First-principles data

compound	space group	case	theory	remark	result	measured
Hf6InGaN	P3m1	-	r2SCAN	-	reflectance at 589 nm 49.21 %; refractive index at 589 nm 3.019; extinction coefficient at 589 nm 2.761; refractive index at 193 nm 1.765; extinction coefficient at 193 nm 2.037	-
Sc2Se	P6_3/mmc	-	PBEsol	-	density of states within about 0.2 eV of the Fermi level 1.729 states/eV per atom	-
In2AlAs3	Cm	Cd at the Al position, on 1 of 5 sublattice sites	r2SCAN	-	lattice constant a 7.309 Å; lattice constant b 12.71 Å; lattice constant c 4.235 Å; mean distance from the doped site to its 4 nearest neighbours 2.626 Å; change in volume per atom 1.357 %	-
Rb2CuVS4	Fddd	(010) surface, 6.6 Å film	PBEsol	-	electron affinity 3.0 eV	-
Sc6In2O	Fm-3m	(111) surface, d_slab = 10.3 Å	HSE06	-	density of states within about 0.2 eV of the Fermi level 0.872 states/eV per atom	-
Cs5KS6	Amm2	-	PBEsol+D3	doubtful: it includes the strain energy of another functional's geometry	formation energy -1.1 eV/atom	-
ZrAuIn	F-43m	Cd at the In position, on 1 of 8 sublattice sites	r2SCAN	-	lattice constant a 6.469 Å; mean distance from the doped site to its 4 nearest neighbours 2.812 Å; change in volume per atom 0.049 %	-
Sr2LuNbO6 double perovskite	-	(010) surface, d_slab = 8.7 Å	HISS	-	ionization energy 7.1 eV	-
RhCoPd2As2	P-4m2	Fe at the Pd position, on 1 of 8 sublattice sites	r2SCAN	doubtful: the cell may not be fully relaxed	lattice constant a 3.781 Å; lattice constant c 6.124 Å; mean distance from the doped site to its nearest neighbour 2.408 Å; change in volume per atom -0.457 %	-
CoTe	P4/nmm	-	r2SCAN	-	theoretical band gap 0.0 eV	-
Hg2InAlCl4	Cm	-	HSE06	-	theoretical widest gap near the Fermi level 1.516 eV; theoretical gap between filled and empty levels 1.516 eV	-
Sr2H3B5O11	C2	F at the O position (site 6 of 6), on 1 of 22 sublattice sites	HSE06	-	lattice constant a 10.67 Å; lattice constant b 8.058 Å; lattice constant c 6.474 Å; mean distance from the doped site to its 2 nearest neighbours 1.805 Å; change in volume per atom 5.267 %	-
FeCo3Pt4	I4/mmm	Cu at the Co position (next to 4 Co and 8 Pt), on 1 of 12 sublattice sites	PET-OMat-S (machine-learned potential)	-	substitution energy 0.0 eV	-
MgPd4Sn2	R-3m	Cu at the Pd position (5-fold site), on 1 of 16 sublattice sites	r2SCAN+rVV10	-	substitution energy 1.0 eV	-
YIn3N4	Pm-3m	neutral missing Y atom, pure-element reservoirs, 32-atom supercell	LDA	doubtful: it includes the strain energy of another functional's geometry	formation energy 10.1 eV	-
BSe	P-3m1	two-dimensional (2D) nanosheet, N = 3 layers	HSEsol	-	theoretical smallest direct gap 3.854 eV; hole mass (harmonic mean over directions) 9.111 m_e	-
Ba4GeTeIBr	P2/m	-	SevenNet-l3i5 (machine-learned potential)	-	transverse speed of sound in a polycrystal 1.378 km/s; elastic Debye temperature 130.3 K	-
Zn4TeSSe2	Pm	-	PET-OMat-S (machine-learned potential)	-	shear modulus (Hill average) 25.49 GPa; Young's modulus (Hill average) 65.95 GPa; highest zone-centre vibration of the computed cell 270.2 cm⁻¹; Poisson's ratio (Hill average) 0.294; longitudinal speed of sound in a polycrystal 4.188 km/s; transverse speed of sound in a polycrystal 2.264 km/s	-
MgAgP	F-43m	-	PET-OMat-S (machine-learned potential)	-	bulk modulus 56 GPa	-
HfN	P6_3/mmc	-	PBEsol	-	density of states within about 0.4 eV of the Fermi level 0.233 states/eV per atom	-
FrHPo	Amm2	(010) surface, d_slab = 12.5 Å	r2SCAN	doubtful	surface energy 0.1 J/m2	-
Nb3MnS6	P6_322	Cr at the Mn position, on 1 of 4 sublattice sites	HSE06	-	net spin moment of the cell 16.84 μB; largest spin moment on one atom 4.412 μB	-
In3Ga3As4Sb2	Pm	neutral missing As atom (site 3 of 4), calculated in a cell of 24 atoms	HSE06	-	theoretical gap between filled and empty levels 0.000 eV	-
tetragonal GeS2	I-42d	-	PBEsol	-	elastic constant C44 25.19 GPa; Poisson's ratio (Hill average) 0.232; longitudinal speed of sound in a polycrystal 3.502 km/s; transverse speed of sound in a polycrystal 2.069 km/s; elastic Debye temperature 238.6 K	GeS2 (amorphous): Debye temperature = 170 K (low-temperature limit)